Simulation summary

KScBi2O6 in #146, R3 order with 38% unlike pairs by HSE06 => E_form -1.8 eV per atom